Computed values

[r2SCAN] amorphous In-Ga-Zn-O (In:Ga:Zn = 3:1:1), O atom (bonded to 1 In, 2 Ga and 1 Zn; 3.78 Å from the defect) at an O vacancy (charge 0; the missing O was bonded to 2 In and 1 Zn; nearest metals In at 1.7 Å, Zn at 1.8 Å, In at 1.9 Å, In at 3.3 Å and Zn at 3.3 Å) (remark: not checked against measurements; a learned potential made the glass; it may ionize in a larger cell; includes a lasting rearrangement of the glass; with the core hole its sign may differ): initial-state O 1s binding-energy shift (relative to its element's mean in the defect-free film) = 0.01 eV, initial-state O 1s binding-energy shift (relative to the same atom without the defect) = -0.14 eV
[r2SCAN] amorphous In-Ga-Zn-O (In:Ga:Zn = 2:1:1), O atom (bonded to 1 In, 1 Ga and 1 Zn; 2.88 Å from the defect) at interstitial H (charge -1; as H on metal; nearest metals In at 1.8 Å, Zn at 1.9 Å, Zn at 1.9 Å, Zn at 2.3 Å and Ga at 3.2 Å) (remark: not checked against measurements; a learned potential made the glass; usually not the lowest form at this charge; without the cell's charged background, about 0.2 eV higher per unit of positive charge; with the core hole its sign may differ): initial-state O 1s binding-energy shift (relative to its element's mean in the defect-free film) = -0.09 eV, initial-state O 1s binding-energy shift (relative to the same atom without the defect) = 0.07 eV
[r2SCAN] amorphous In-Ga-Zn oxide (In:Ga:Zn = 3:2:1), O atom (bonded to 2 In, 1 Ga and 1 Zn; 3.39 Å from the defect) at an O vacancy holding two H (charge +2; as one H on metal and a hydroxyl; the missing O was bonded to 2 In and 1 Zn; nearest metals In at 1.9 Å, Zn at 2.3 Å, In at 2.6 Å, Ga at 2.9 Å and Ga at 3.3 Å) (remark: not checked against measurements; a learned potential made the glass; without the cell's charged background, about 0.2 eV higher per unit of positive charge; with the core hole its sign may differ): initial-state O 1s binding-energy shift (relative to its element's mean in the defect-free film) = 0.12 eV, initial-state O 1s binding-energy shift (relative to the same atom without the defect) = 0.59 eV
[r2SCAN] InGaZnO4 (amorphous), O atom (bonded to 1 In and 2 Ga; 3.51 Å from the defect) at interstitial H (charge +1; as a hydroxyl; nearest metals Ga at 2.5 Å, In at 2.6 Å, In at 2.7 Å, In at 2.9 Å and Ga at 2.9 Å) (remark: not checked against measurements; a learned potential made the glass; includes a lasting rearrangement of the glass; without the cell's charged background, about 0.2 eV higher per unit of positive charge; with the core hole its sign may differ): initial-state O 1s binding-energy shift (relative to its element's mean in the defect-free film) = -0.43 eV, initial-state O 1s binding-energy shift (relative to the same atom without the defect) = 0.15 eV
[r2SCAN] amorphous In-Ga-Zn-O (In:Ga:Zn = 4:1:1), O atom (bonded to 1 Ga and 3 Zn; 3.29 Å from the defect) at an O vacancy (charge +2; the missing O was bonded to 1 In, 1 Ga and 2 Zn; nearest metals In at 2.3 Å, Zn at 2.4 Å, Zn at 2.5 Å, Ga at 3.1 Å and Zn at 3.2 Å) (remark: not checked against measurements; a learned potential made the glass; includes a lasting rearrangement of the glass; without the cell's charged background, about 0.2 eV higher per unit of positive charge; with the core hole its sign may differ): initial-state O 1s binding-energy shift (relative to its element's mean in the defect-free film) = -0.01 eV, initial-state O 1s binding-energy shift (relative to the same atom without the defect) = -0.29 eV
[r2SCAN] amorphous Ga-Zn oxide (Ga:Zn = 1:2), O atom (bonded to 3 Zn; to 4 Zn without the defect; 2.11 Å from the defect) at interstitial H (charge -1; as H on metal; nearest metals Ga at 1.5 Å, Zn at 2.2 Å, Zn at 2.3 Å, Zn at 2.9 Å and Zn at 3.4 Å) (remark: not checked against measurements; a learned potential made the glass; usually not the lowest form at this charge; without the cell's charged background, about 0.2 eV higher per unit of positive charge; with the core hole its sign may differ): initial-state O 1s binding-energy shift (relative to its element's mean in the defect-free film) = -0.92 eV, initial-state O 1s binding-energy shift (relative to the same atom without the defect) = -1.02 eV
[r2SCAN] amorphous In-Ga-Zn oxide (In:Ga:Zn = 1:1:2), O atom (bonded to 1 In, 1 Ga and 2 Zn; to 1 Ga and 3 Zn without the defect; 3.12 Å from the defect) at an O vacancy holding one H (charge -1; as H on metal; the missing O was bonded to 2 In and 2 Zn; nearest metals Zn at 1.6 Å, In at 1.9 Å, Zn at 2.3 Å, In at 2.8 Å and Zn at 3.5 Å) (remark: not checked against measurements; a learned potential made the glass; metals trap two of the electrons, and in HSE06 such forms are almost never as stable as charge +1; without the cell's charged background, about 0.2 eV higher per unit of positive charge; with the core hole its sign may differ): initial-state O 1s binding-energy shift (relative to its element's mean in the defect-free film) = 0.41 eV, initial-state O 1s binding-energy shift (relative to the same atom without the defect) = 0.50 eV
[r2SCAN] amorphous In-Ga-Zn-O (In:Ga:Zn = 5:1:3), O atom (bonded to 3 In and 1 Zn; 3.73 Å from the defect) at interstitial H (charge -1; as H on metal; nearest metals Zn at 1.7 Å, In at 1.7 Å, Zn at 2.5 Å, In at 3.1 Å and In at 3.3 Å) (remark: not checked against measurements; a learned potential made the glass; usually not the lowest form at this charge; without the cell's charged background, about 0.2 eV higher per unit of positive charge; with the core hole its sign may differ): initial-state O 1s binding-energy shift (relative to its element's mean in the defect-free film) = -0.36 eV, initial-state O 1s binding-energy shift (relative to the same atom without the defect) = 0.01 eV
[r2SCAN] amorphous Ga-Zn oxide (Ga:Zn = 5:1), O atom (bonded to 2 Ga and 1 Zn; to 2 Ga and 2 Zn without the defect; 2.52 Å from the defect) at interstitial H (charge +1; as a hydroxyl; nearest metals Ga at 2.5 Å, Ga at 2.5 Å, Zn at 2.5 Å, Zn at 2.5 Å and Ga at 2.6 Å) (remark: not checked against measurements; a learned potential made the glass; includes a lasting rearrangement of the glass; without the cell's charged background, about 0.2 eV higher per unit of positive charge; with the core hole its sign may differ): initial-state O 1s binding-energy shift (relative to its element's mean in the defect-free film) = 0.08 eV, initial-state O 1s binding-energy shift (relative to the same atom without the defect) = -0.29 eV
[r2SCAN] a-Ga-Zn-O (cation ratio Ga:Zn = 1:1), O atom (bonded to 2 Ga and 1 Zn; 2.66 Å from the defect) at an O vacancy holding two H (charge +2; as one H on metal and a hydroxyl; the missing O was bonded to 2 Ga and 2 Zn; nearest metals Ga at 1.8 Å, Zn at 2.6 Å, Zn at 2.9 Å, Ga at 3.0 Å and Zn at 3.1 Å) (remark: not checked against measurements; a learned potential made the glass; without the cell's charged background, about 0.2 eV higher per unit of positive charge; with the core hole its sign may differ): initial-state O 1s binding-energy shift (relative to its element's mean in the defect-free film) = 0.22 eV, initial-state O 1s binding-energy shift (relative to the same atom without the defect) = 0.28 eV
[r2SCAN] amorphous In-Ga-Zn-O (In:Ga:Zn = 3:1:2), O atom (bonded to 2 In and 1 Ga; 3.20 Å from the defect) at an O vacancy (charge +2; the missing O was bonded to 3 In and 1 Zn; nearest metals In at 2.4 Å, In at 2.5 Å, In at 2.6 Å, Zn at 2.8 Å and In at 3.5 Å) (remark: not checked against measurements; a learned potential made the glass; without the cell's charged background, about 0.2 eV higher per unit of positive charge; with the core hole its sign may differ): initial-state O 1s binding-energy shift (relative to its element's mean in the defect-free film) = -0.32 eV, initial-state O 1s binding-energy shift (relative to the same atom without the defect) = 0.24 eV
[r2SCAN] a-In-Zn-O (cation ratio In:Zn = 1:3), O atom (bonded to 4 Zn; 3.50 Å from the defect) at an O vacancy (charge 0; the missing O was bonded to 1 In and 3 Zn; nearest metals Zn at 1.6 Å, Zn at 1.8 Å, In at 1.9 Å, Zn at 3.1 Å and Zn at 3.2 Å) (remark: not checked against measurements; a learned potential made the glass; it may ionize in a larger cell; with the core hole its sign may differ): initial-state O 1s binding-energy shift (relative to its element's mean in the defect-free film) = -0.17 eV, initial-state O 1s binding-energy shift (relative to the same atom without the defect) = -0.16 eV
[r2SCAN] amorphous In-Ga-Zn-O (In:Ga:Zn = 1:4:1), O atom (bonded to 2 In and 1 Ga; to 2 In and 2 Ga without the defect; 2.46 Å from the defect) at an O vacancy (charge +2; the missing O was bonded to 1 In and 2 Ga; nearest metals Ga at 1.7 Å, Ga at 2.1 Å, In at 2.8 Å, Zn at 3.0 Å and Ga at 3.4 Å) (remark: not checked against measurements; a learned potential made the glass; without the cell's charged background, about 0.2 eV higher per unit of positive charge; with the core hole its sign may differ): initial-state O 1s binding-energy shift (relative to its element's mean in the defect-free film) = -0.39 eV, initial-state O 1s binding-energy shift (relative to the same atom without the defect) = -0.14 eV
[r2SCAN] amorphous In-Ga-Zn-O (In:Ga:Zn = 1:3:2), O atom (neighbours Ga at 1.86 Å (which has 4 O), Zn at 2.09 Å (4 O), In at 2.13 Å (5 O), In at 2.39 Å (6 O)), defect-free, melt-quenched sample 2 (remark: not checked against measurements; a learned potential made the glass): initial-state O 1s binding-energy shift (relative to its element's mean in the defect-free film) = -0.11 eV
[r2SCAN] amorphous In-Ga-Zn oxide (In:Ga:Zn = 1:2:1), O atom (bonded to 2 Ga and 1 Zn; to 1 In, 2 Ga and 1 Zn without the defect; 1.89 Å from the defect) at an O vacancy (charge +2; the missing O was bonded to 2 Ga and 1 Zn; nearest metals Zn at 2.2 Å, Ga at 2.3 Å, Ga at 2.3 Å, Ga at 3.0 Å and Ga at 3.2 Å) (remark: not checked against measurements; a learned potential made the glass; without the cell's charged background, about 0.2 eV higher per unit of positive charge; with the core hole its sign may differ): initial-state O 1s binding-energy shift (relative to its element's mean in the defect-free film) = 1.02 eV, initial-state O 1s binding-energy shift (relative to the same atom without the defect) = 0.87 eV
[r2SCAN] a-Ga-Zn-O (cation ratio Ga:Zn = 1:5), O atom (neighbours Ga at 1.80 Å (which has 4 O), Ga at 1.82 Å (4 O), Zn at 1.96 Å (4 O)), defect-free, melt-quenched sample 1 (remark: not checked against measurements; a learned potential made the glass): initial-state O 1s binding-energy shift (relative to its element's mean in the defect-free film) = 0.20 eV
[r2SCAN] a-In-Zn-O (cation ratio In:Zn = 1:2), O atom (bonded to 3 In and 1 Zn; 3.33 Å from the defect) at an O vacancy (charge +2; the missing O was bonded to 4 In; nearest metals In at 2.4 Å, In at 2.4 Å, In at 2.5 Å, In at 2.7 Å and Zn at 3.0 Å) (remark: not checked against measurements; a learned potential made the glass; the structure isn't a minimum in HSE06; without the cell's charged background, about 0.2 eV higher per unit of positive charge; with the core hole its sign may differ): initial-state O 1s binding-energy shift (relative to its element's mean in the defect-free film) = -0.04 eV, initial-state O 1s binding-energy shift (relative to the same atom without the defect) = 0.02 eV
[r2SCAN] a-In-Ga-O (cation ratio In:Ga = 2:1), O atom (bonded to 1 In and 2 Ga; to 2 In and 2 Ga without the defect; 3.35 Å from the defect) at an O vacancy holding one H (charge -1; as H on metal; the missing O was bonded to 3 In and 1 Ga; nearest metals In at 1.7 Å, Ga at 2.2 Å, In at 2.2 Å, Ga at 2.5 Å and Ga at 3.5 Å) (remark: not checked against measurements; a learned potential made the glass; metals trap two of the electrons, and in HSE06 such forms are almost never as stable as charge +1; without the cell's charged background, about 0.2 eV higher per unit of positive charge; with the core hole its sign may differ): initial-state O 1s binding-energy shift (relative to its element's mean in the defect-free film) = 0.03 eV, initial-state O 1s binding-energy shift (relative to the same atom without the defect) = -0.46 eV
[r2SCAN] amorphous In-Ga-Zn oxide (In:Ga:Zn = 10:1:1), O atom (bonded to 4 In; 3.27 Å from the defect) at interstitial H (charge +1; as a hydroxyl; nearest metals Ga at 2.4 Å, In at 2.6 Å, In at 2.9 Å, In at 3.1 Å and In at 3.3 Å) (remark: not checked against measurements; a learned potential made the glass; includes a lasting rearrangement of the glass; without the cell's charged background, about 0.2 eV higher per unit of positive charge; with the core hole its sign may differ): initial-state O 1s binding-energy shift (relative to its element's mean in the defect-free film) = 0.01 eV, initial-state O 1s binding-energy shift (relative to the same atom without the defect) = 0.00 eV
[r2SCAN] amorphous Ga2O3, O atom (bonded to 3 Ga; 3.49 Å from the defect) at an O vacancy (charge +2; the missing O was bonded to 3 Ga; nearest metals Ga at 1.7 Å, Ga at 2.0 Å, Ga at 2.0 Å, Ga at 3.0 Å and Ga at 3.5 Å) (remark: not checked against measurements; a learned potential made the glass; includes a lasting rearrangement of the glass; without the cell's charged background, about 0.2 eV higher per unit of positive charge; with the core hole its sign may differ): initial-state O 1s binding-energy shift (relative to its element's mean in the defect-free film) = 0.89 eV, initial-state O 1s binding-energy shift (relative to the same atom without the defect) = 0.49 eV
[r2SCAN] a-In-Ga-O (cation ratio In:Ga = 1:2), O atom (bonded to 3 Ga; 3.01 Å from the defect) at interstitial H (charge +1; as a hydroxyl; nearest metals Ga at 2.5 Å, Ga at 2.5 Å, Ga at 2.7 Å, Ga at 3.3 Å and Ga at 3.5 Å) (remark: not checked against measurements; a learned potential made the glass; without the cell's charged background, about 0.2 eV higher per unit of positive charge; with the core hole its sign may differ): initial-state O 1s binding-energy shift (relative to its element's mean in the defect-free film) = 0.12 eV, initial-state O 1s binding-energy shift (relative to the same atom without the defect) = 0.08 eV
[r2SCAN] a-In-Zn-O (cation ratio In:Zn = 1:5), O atom (bonded to 4 Zn; 2.98 Å from the defect) at interstitial H (charge +1; as a hydroxyl; nearest metals Zn at 2.5 Å, Zn at 2.5 Å, Zn at 2.6 Å, Zn at 2.7 Å and Zn at 2.8 Å) (remark: not checked against measurements; a learned potential made the glass; includes a lasting rearrangement of the glass; without the cell's charged background, about 0.2 eV higher per unit of positive charge; with the core hole its sign may differ): initial-state O 1s binding-energy shift (relative to its element's mean in the defect-free film) = -0.15 eV, initial-state O 1s binding-energy shift (relative to the same atom without the defect) = 0.11 eV
[r2SCAN] In2O3 (amorphous), O atom (bonded to 3 In; 1.42 Å from the defect) at interstitial H (charge +1; as a hydroxyl; nearest metals In at 2.5 Å, In at 2.6 Å, In at 2.7 Å, In at 2.7 Å and In at 2.7 Å) (remark: not checked against measurements; a learned potential made the glass; without the cell's charged background, about 0.2 eV higher per unit of positive charge; with the core hole its sign may differ): initial-state O 1s binding-energy shift (relative to its element's mean in the defect-free film) = 0.04 eV, initial-state O 1s binding-energy shift (relative to the same atom without the defect) = 0.19 eV
[r2SCAN] amorphous In-Ga-Zn-O (In:Ga:Zn = 4:2:3), O atom (bonded to 1 Ga and 2 Zn; 3.81 Å from the defect) at an O vacancy (charge +2; the missing O was bonded to 1 Ga and 2 Zn; nearest metals Zn at 2.0 Å, Ga at 2.1 Å, Zn at 2.3 Å, In at 3.5 Å and Ga at 3.6 Å) (remark: not checked against measurements; a learned potential made the glass; without the cell's charged background, about 0.2 eV higher per unit of positive charge; with the core hole its sign may differ): initial-state O 1s binding-energy shift (relative to its element's mean in the defect-free film) = -0.46 eV, initial-state O 1s binding-energy shift (relative to the same atom without the defect) = -0.05 eV
[r2SCAN] a-In-Zn-O (cation ratio In:Zn = 5:1), O atom (bonded to 4 In; 3.93 Å from the defect) at interstitial H (charge -1; as H on metal; nearest metals In at 1.9 Å, In at 2.0 Å, In at 2.7 Å, In at 2.9 Å and In at 3.4 Å) (remark: not checked against measurements; a learned potential made the glass; usually not the lowest form at this charge; includes a lasting rearrangement of the glass; without the cell's charged background, about 0.2 eV higher per unit of positive charge; with the core hole its sign may differ): initial-state O 1s binding-energy shift (relative to its element's mean in the defect-free film) = 0.20 eV, initial-state O 1s binding-energy shift (relative to the same atom without the defect) = 0.31 eV
[r2SCAN] amorphous In-Ga-Zn-O (In:Ga:Zn = 2:1:2), O atom (bonded to 4 In; 3.43 Å from the defect) at an O vacancy holding two H (charge 0; as two H on metals; the missing O was bonded to 2 In, 1 Ga and 1 Zn; nearest metals Zn at 1.9 Å, In at 2.2 Å, Ga at 2.3 Å, In at 2.6 Å and Zn at 3.1 Å) (remark: not checked against measurements; a learned potential made the glass; includes a lasting rearrangement of the glass; with the core hole its sign may differ): initial-state O 1s binding-energy shift (relative to its element's mean in the defect-free film) = 0.84 eV, initial-state O 1s binding-energy shift (relative to the same atom without the defect) = 0.17 eV
[r2SCAN] amorphous In-Ga-Zn-O (In:Ga:Zn = 1:3:6), O atom (bonded to 1 Ga and 2 Zn; to 1 Ga and 3 Zn without the defect; 3.70 Å from the defect) at an O vacancy holding two H (charge +2; as one H on metal and a hydroxyl; the missing O was bonded to 1 In, 1 Ga and 1 Zn; nearest metals Ga at 2.1 Å, Zn at 2.5 Å, In at 2.7 Å, Zn at 3.3 Å and Ga at 3.5 Å) (remark: not checked against measurements; a learned potential made the glass; without the cell's charged background, about 0.2 eV higher per unit of positive charge; with the core hole its sign may differ): initial-state O 1s binding-energy shift (relative to its element's mean in the defect-free film) = -0.12 eV, initial-state O 1s binding-energy shift (relative to the same atom without the defect) = 0.09 eV
[r2SCAN] a-In-Ga-O (cation ratio In:Ga = 3:1), O atom (bonded to 1 In and 2 Ga; 3.00 Å from the defect) at an O vacancy (charge +2; the missing O was bonded to 3 In and 1 Ga; nearest metals Ga at 1.9 Å, In at 2.3 Å, In at 2.5 Å, In at 2.5 Å and In at 3.4 Å) (remark: not checked against measurements; a learned potential made the glass; includes a lasting rearrangement of the glass; without the cell's charged background, about 0.2 eV higher per unit of positive charge; with the core hole its sign may differ): initial-state O 1s binding-energy shift (relative to its element's mean in the defect-free film) = 0.03 eV, initial-state O 1s binding-energy shift (relative to the same atom without the defect) = 0.16 eV